amorphous SiO2 surface carrying 4.1 × 10¹⁴ OH/cm², band of the antisymmetric Si-O stretch of O bonded to two Si (the higher in wavenumber of 2 such; one mode per cell) at the reacting site after the step O-H* + O-Si(nPr)Cl2* → (O)2Si(nPr)Cl* + HCl (earlier: Si(nPr)Cl3 binds at O-H and loses Cl as HCl), 1.5 nm² surface cell / rev-vdW-DF2 (remark: one small patch, and a learned potential made the glass; the product may have lower forms) / mean length of the stretching bonds: 1.643 Å